DFT results

Task: estimate the DFT-PBEsol result for the (101) surface of RuRh4Al5 (P4/mmm) (8.7 Å film).
Answer: workfunction 4.0 eV

Q: What does DFT-r2SCAN give for a neutral N interstitial (N_i) in Ti3Si2 (P4/mbm) (30-atom cell, Ti-rich)?
A: The formation energy is -2.5 eV.

Task: estimate the r²SCAN+D3(BJ) result for Hf4C2SiGe (P-6m2).
Answer: volume 15 Å³ per atom

Task: estimate the vdW-DF2 result for Sr2Ag3GaAl4 (P-4m2).
Answer: D(E) averaged from about 0.4 eV below to about 0.4 eV above EF 0.471 states/eV per atom

Q: What does MACE-MPA-0 (machine-learned potential) give for Sc5Bi4Te (I4/m)?
A: The volume is 27 Å³ per atom.

Task: estimate the BEEF-vdW result for SrRhO6I(11-20) (P312) (5.2 Å film).
Answer: calculated Eg 0.9 eV

Q: What does HSEsol give for Pd2Bi(10-10) (P-62m) (6.7 Å film) (remark: doubtful: the k-mesh, or the interpolation on it, may be too coarse)?
A: The workfunction is 4.4 eV.

Q: What does SG4 give for Sb substituting for Se in chalcopyrite CuInSe2 (I-42d) (1 in 16) (remark: doubtful: it includes the strain energy of another functional's geometry)?
A: The ΔE_sub is 1.4 eV.

Task: estimate the DFT-HSE06 result for Al8C2S3O5 (P1).
Answer: mixing enthalpy with respect to Cmc21 Al4CO4 and Cmc21 Al4CS4 99.61 meV/atom

Q: What does DFT-PBEsol give for a neutral Rb-site vacancy (VRb) in RbNaZnS2 (C2/c) (30-atom cell) (remark: doubtful)?
A: The total magnetic moment per cell is 0.301 μ_B and the highest spin moment of any atom is 0.021 μ_B.

Q: What does DFT-PBEsol give for a substitutional Au impurity at the Ag site (AuAg) (next to 10 Ag and 2 Ni) in NiAg8 (I4/mmm) (1 in 24)?
A: The D(E) averaged from about 0.4 eV below to about 0.4 eV above EF is 0.426 states/eV per atom.

Task: estimate the DFT-HSE06 result for CdHgO2 (R-3m).
Answer: calculated Eg 1.9 eV

Q: What does optPBE-vdW give for a substitutional Ge impurity at the As site (GeAs) (site 3 of 5) in In2Ga6As5Sb3 (P3m1) (1 in 15) (remark: doubtful: it includes the strain energy of another functional's geometry)?
A: The ΔE_sub is 0.7 eV.

Q: What does DFT-HSE06 give for a substitutional Fe impurity at the Pt site (FePt) in a sheet of platinum disulfide (25% Fe) (remark: doubtful: the cells may be in different spin or electronic states, so their differences needn't come from the stated change)?
A: The calculated width of the largest electronic gap close to EF is 0.295 eV and the calculated electronic gap between occupied and empty levels is 0.000 eV.

Task: estimate the DFT-HSE06 result for a neutral S-site vacancy (VS) (site 8 of 8) in Cd7HgS8 (P3m1) (48-atom cell).
Answer: calculated width of the largest electronic gap close to EF 1.654 eV and calculated electronic gap between occupied and empty levels 1.654 eV

Task: estimate the HSEsol result for a substitutional Ni impurity at the Rh site (NiRh) in Ba3CaRh2O9 (P-3m1) (1 in 4).
Answer: D(E) averaged from about 0.4 eV below to about 0.4 eV above EF 0.106 states/eV per atom, spin polarization near EF -99.97 %, total magnetic moment per cell 7 μ_B and highest spin moment of any atom 1.365 μ_B

Q: What does DFT-r2SCAN give for a neutral P-site vacancy (VP) (site 4 of 7) in In2Ga2Al3P7 (R3m) (42-atom cell) (remark: doubtful)?
A: The total magnetic moment per cell is 0.333 μ_B and the highest spin moment of any atom is 0.041 μ_B.

Q: What does DFT-PBEsol give for the (010) surface of Hf2ZrCoCu2Al3 (Amm2) (11.1 Å film)?
A: The E_surf is 2.2 J/m2.

Q: What does DFT-r2SCAN give for neutral interstitial Sn (Sn_i) in Ag4GaSn (C2/m) (24-atom cell)?
A: The maximum host-atom displacement Δr_max is 3.296 Å.

Task: estimate the DFT-r2SCAN result for a neutral Al-site vacancy (VAl) (site 1 of 6) in Al6N4PSb (Cm) (24-atom cell, from the pure elements).
Answer: formation energy 2.4 eV

Task: estimate the DFT-r2SCAN result for TiTa2Nb5 (I4/mmm).
Answer: D(E) averaged from about 0.4 eV below to about 0.4 eV above EF 1.466 states/eV per atom

Task: estimate the optPBE-vdW result for a neutral S-site vacancy (VS) (site 1 of 3) in a sheet of Pt2S3Se (36-atom cell) (remark: doubtful).
Answer: IP 5.8 eV

Q: What does DFT-PBEsol give for a (100) film of Y2NBi (about 11 Å thick (on the ordered crystal's own axes))?
A: The unit-cell parameter a is 4.508 Å, the lattice constant b is 8.929 Å, the average nearest-neighbor distance is 2.452 Å and the z_max − z_min of the atomic positions is 9.286 Å.

Task: estimate the DFT-HSE06 result for Cu4InGaAl2S8 (Amm2).
Answer: heat of formation -0.8 eV/atom